Computed values

At the r2SCAN level, tetragonal Sr2Ca2Sb2O (I4/mmm) shows a phonon thermal conductivity κ_ph in the direction where it is highest, from the Boltzmann equation with r2SCAN at 300 K of 4.85 W/(m K). At the r2SCAN+rVV10 level, CdAlSbS (Pmn21) (temperature: 300) shows a phonon thermal conductivity κ_ph in the direction where it is highest, from the Boltzmann equation with r2SCAN at 300 K of 9.64 W/(m K), an average lattice thermal conductivity κ_L at 300 K without isotope scattering (Boltzmann transport equation, r2SCAN) of 8.24 W/(m K), a r2SCAN BTE 4ph share of heat-carrying phonon scattering at T = 300 K of 15.7 %, a Λ_50 at 300 K (phonon BTE, r2SCAN) of 251.2 nm, a lattice thermal conductivity along the a axis at 300 K from the Boltzmann transport equation with r2SCAN of 9.64 W/(m K) and a κ_L along b at 300 K (r2SCAN, phonon BTE) of 6.48 W/(m K). According to r2SCAN+rVV10, orthorhombic Mg(OH)F (Pnma) has a phonon thermal conductivity κ_ph in the direction where it is highest, from the Boltzmann equation with r2SCAN at 300 K of 15.56 W/(m K). According to r2SCAN, cubic Mg2Si (Fm-3m) has a phonon thermal conductivity κ_ph in the direction where it is highest, from the Boltzmann equation with r2SCAN at 300 K of 12.43 W/(m K) and a κ_L/κ_L,bulk for a grain size of 50 nm (r2SCAN, 300 K) of 57.9 %. At the r2SCAN level, tetragonal BaCdSbF (P4/nmm) shows a phonon thermal conductivity κ_ph in the direction where it is highest, from the Boltzmann equation with r2SCAN at 300 K of 2.46 W/(m K) and a r2SCAN isotope effect P = (κ_pure − κ_nat)/κ_nat on the lattice thermal conductivity at 300 K of 0.28 %. According to r2SCAN, tetragonal SrAu2O4 (I4_1/a) has a phonon thermal conductivity κ_ph in the direction where it is highest, from the Boltzmann equation with r2SCAN at 300 K of 16.78 W/(m K). According to r2SCAN, monoclinic Ho2C2Te (C2/c) (temperature: 300, grain: 1) (remark: without scattering by electrons; metallic, and in good metals electrons carry most of the heat; the lattice part leaves out scattering by electrons, so may be too high) has a phonon thermal conductivity κ_ph in the direction where it is highest, from the Boltzmann equation with r2SCAN at 300 K of 2.75 W/(m K), an average lattice thermal conductivity κ_L at 300 K without isotope scattering (Boltzmann transport equation, r2SCAN) of 2.23 W/(m K), a lattice thermal conductivity along the a axis at 300 K from the Boltzmann transport equation with r2SCAN of 2.52 W/(m K), a κ_L along b at 300 K (r2SCAN, phonon BTE) of 1.80 W/(m K) and a c-axis phonon thermal conductivity κ_ph at T = 300 K (Boltzmann transport equation, r²SCAN meta-GGA) of 2.18 W/(m K). According to r2SCAN+rVV10, Cd3Te2S (P3m1) has a phonon thermal conductivity κ_ph in the direction where it is highest, from the Boltzmann equation with r2SCAN at 300 K of 3.24 W/(m K). At the r2SCAN+rVV10 level, cubic ordered BeTe0.75Se0.25 (P-43m) (temperature: 300) shows a phonon thermal conductivity κ_ph in the direction where it is highest, from the Boltzmann equation with r2SCAN at 300 K of 43.63 W/(m K), an average lattice thermal conductivity κ_L at 300 K without isotope scattering (Boltzmann transport equation, r2SCAN) of 60.61 W/(m K), a r2SCAN BTE 4ph share of heat-carrying phonon scattering at T = 300 K of 6.0 %, a Λ_50 at 300 K (phonon BTE, r2SCAN) of 142.2 nm, a lattice thermal conductivity along the a axis at 300 K from the Boltzmann transport equation with r2SCAN of 43.63 W/(m K) and a κ_L along b at 300 K (r2SCAN, phonon BTE) of 43.63 W/(m K). At the r2SCAN level, tetragonal RuIn3 (P4_2/mnm) shows a phonon thermal conductivity κ_ph in the direction where it is highest, from the Boltzmann equation with r2SCAN at 300 K of 3.99 W/(m K). At the r2SCAN level, Na3LaO3 (R-3) (temperature: 300) shows a phonon thermal conductivity κ_ph in the direction where it is highest, from the Boltzmann equation with r2SCAN at 300 K of 3.25 W/(m K), an average lattice thermal conductivity κ_L at 300 K without isotope scattering (Boltzmann transport equation, r2SCAN) of 2.91 W/(m K), a 4ph share of heat-carrying phonon scattering at T = 300 K in r2SCAN of 6.76 %, a Λ_50 at 300 K (phonon BTE, r2SCAN) of 41.6 nm, a lattice thermal conductivity along the a axis at 300 K from the Boltzmann transport equation with r2SCAN of 3.25 W/(m K) and a κ_L along b at 300 K (r2SCAN, phonon BTE) of 3.25 W/(m K). According to r2SCAN, NdBiO2Cl2 (P4mm) has a phonon thermal conductivity κ_ph in the direction where it is highest, from the Boltzmann equation with r2SCAN at 300 K of 4.53 W/(m K). According to r2SCAN, chalcopyrite AgAlTe2 has a phonon thermal conductivity κ_ph in the direction where it is highest, from the Boltzmann equation with r2SCAN at 300 K of 1.64 W/(m K) and a κ_L/κ_L,bulk for a grain size of 50 nm (r2SCAN, 300 K) of 48.8 %. At the r2SCAN+rVV10 level, wurtzite CdS (P63mc) shows a phonon thermal conductivity κ_ph in the direction where it is highest, from the Boltzmann equation with r2SCAN at 300 K of 11.28 W/(m K). At the r2SCAN level, cubic Be4TeO7 (F-43m) shows a phonon thermal conductivity κ_ph in the direction where it is highest, from the Boltzmann equation with r2SCAN at 300 K of 68.00 W/(m K). According to r2SCAN, monoclinic ZrSnO4 (P2/c) (temperature: 300) has a phonon thermal conductivity κ_ph in the direction where it is highest, from the Boltzmann equation with r2SCAN at 300 K of 14.10 W/(m K), an average lattice thermal conductivity κ_L at 300 K without isotope scattering (Boltzmann transport equation, r2SCAN) of 12.58 W/(m K), a r2SCAN BTE 4ph share of heat-carrying phonon scattering at T = 300 K of 2.7 %, a Λ_50 at 300 K (phonon BTE, r2SCAN) of 46.8 nm, a lattice thermal conductivity along the a axis at 300 K from the Boltzmann transport equation with r2SCAN of 13.82 W/(m K) and a κ_L along b at 300 K (r2SCAN, phonon BTE) of 10.00 W/(m K). At the r2SCAN level, orthorhombic LiSi2N3 (Cmc2_1) shows a phonon thermal conductivity κ_ph in the direction where it is highest, from the Boltzmann equation with r2SCAN at 300 K of 70.14 W/(m K). At the r2SCAN level, trigonal GaGeO3 (P-31m) shows a phonon thermal conductivity κ_ph in the direction where it is highest, from the Boltzmann equation with r2SCAN at 300 K of 29.96 W/(m K). According to r2SCAN, monoclinic Ca2NdTaO6 (P2_1) (temperature: 300) has a phonon thermal conductivity κ_ph in the direction where it is highest, from the Boltzmann equation with r2SCAN at 300 K of 2.16 W/(m K), an average lattice thermal conductivity κ_L at 300 K without isotope scattering (Boltzmann transport equation, r2SCAN) of 2.06 W/(m K), a r2SCAN BTE 4ph share of heat-carrying phonon scattering at T = 300 K of 22.3 %, a Λ_50 at 300 K (phonon BTE, r2SCAN) of 24.1 nm, a lattice thermal conductivity along the a axis at 300 K from the Boltzmann transport equation with r2SCAN of 2.00 W/(m K) and a κ_L along b at 300 K (r2SCAN, phonon BTE) of 2.16 W/(m K). According to r2SCAN+rVV10, hexagonal GeS2 (P6_3mc) has a phonon thermal conductivity κ_ph in the direction where it is highest, from the Boltzmann equation with r2SCAN at 300 K of 13.08 W/(m K). According to r2SCAN, HfTiO4 (P21212) has a phonon thermal conductivity κ_ph in the direction where it is highest, from the Boltzmann equation with r2SCAN at 300 K of 6.32 W/(m K). At the r2SCAN+D3 level, α-GeS (temperature: 300) shows a phonon thermal conductivity κ_ph in the direction where it is highest, from the Boltzmann equation with r2SCAN at 300 K of 10.40 W/(m K), an average lattice thermal conductivity κ_L at 300 K without isotope scattering (Boltzmann transport equation, r2SCAN) of 5.86 W/(m K), a r2SCAN BTE 4ph share of heat-carrying phonon scattering at T = 300 K of 6.8 %, a Λ_50 at 300 K (phonon BTE, r2SCAN) of 23.9 nm, a lattice thermal conductivity along the a axis at 300 K from the Boltzmann transport equation with r2SCAN of 1.97 W/(m K) and a κ_L along b at 300 K (r2SCAN, phonon BTE) of 10.40 W/(m K). As measured, GeS (Pnma) has a thermal conductivity of 2 W/(m K) (single crystal, 298 K, approximate). According to r2SCAN, monoclinic RuAs4 (P2_1/c) has a phonon thermal conductivity κ_ph in the direction where it is highest, from the Boltzmann equation with r2SCAN at 300 K of 13.57 W/(m K). At the r2SCAN+rVV10 level, cubic ordered Mg0.75Cd0.25Se (P-43m) shows a phonon thermal conductivity κ_ph in the direction where it is highest, from the Boltzmann equation with r2SCAN at 300 K of 8.56 W/(m K).